Simulation summary

reaction Ru(C6H6)(tmm)* + O* → Ru(tmm)* + cyclo[CH(O)CHCHCHCHCH]* on Ru(0001), tmm: trimethylenemethane
functional: rev-vdW-DF2
remark: this method puts whole depositions too far uphill
reaction energy with each species adsorbed separately: -1.50 eV

SiCl2* dissociation to SiCl* + Cl* on Si/Mo(110) with 14.3 Si atoms/nm², simulation cell of 1.12 nm² in the surface plane
functional: optB88-vdW//rev-vdW-DF2
remark: not checked against measurements; the surface itself rearranges; the layer rearranges into a higher form than its reference, and a lower one may exist
reaction energy with each species adsorbed separately: 0.02 eV